Simulation summary

Calculations on Y2CuGa12 in P4/nbm with DFT-r2SCAN yield a states at the Fermi level per eV per atom of its element (Y 4d) of 0.30, a states at the Fermi level per eV per atom of its element (Cu 3d) of 0.047, a states at the Fermi level per eV per atom of its element (Ga 4s) of 0.047 and a states at the Fermi level per eV per atom of its element (Ga 4p) of 0.12.
Calculations on Tl2Mg(SO4)2·6H2O in P21/c with DFT-r2SCAN yield an elastic constant (C11) of 37.7 GPa, an elastic constant (C12) of 21.0 GPa, an elastic constant (C13) of 22.9 GPa, an elastic constant (C22) of 46.0 GPa, an elastic constant (C23) of 15.5 GPa and an elastic constant (C33) of 44.8 GPa.
With r2SCAN+rVV10, we obtain for La4SbTe7 in P-4m2 a permittivity at 633 nm (ε1) of 6.4 and a permittivity at 633 nm (ε2) of 3.8.
With DFT-r2SCAN, we obtain for MnAl6Si2 in P-62m (remark: With all its spins parallel, the crystal lies 14 meV per spin above this order in r2SCAN, which is far more than in the model. So its spins don't follow the model, and none of these values can be relied on) a mean spins with what they induce (Mn) of 1.22 μB.